DFT results

Calculations on MoCu2 in #139 with SevenNet-0 (machine-learned potential) (remark: without LO-TO splitting) yield an ω_max(Γ) of 203 cm^-1.